crystal	symmetry	method	result
vanadium molybdenum nitride V<sub>2</sub>MoN<sub>3</sub>	R32	HSE12s	elastic constant C<sub>33</sub> 1013 GPa; elastic constant C<sub>44</sub> 273.4 GPa; Hill-averaged Poisson ratio 0.207; longitudinal sound speed in the polycrystalline material 10.27 km s⁻¹; transverse sound velocity v<sub>t</sub> of the polycrystalline aggregate 6.244 km s⁻¹; Debye temperature Θ<sub>D</sub> from the average sound velocity 997.7 K
intermetallic LaCuGa<sub>2</sub>Al	I-4m2	PBEsol	elastic constant C<sub>33</sub> 143.9 GPa; elastic constant C<sub>44</sub> 61.73 GPa; free-carrier plasma energy averaged over all directions 4.117 eV; free-carrier plasma energy in the ab plane 4.462 eV; Drude plasma frequency for light polarized along c 3.321 eV; direction-averaged resistivity scaling figure of merit (ρ<sub>0λ</sub>) 20.28 10⁻¹⁶ Ω m²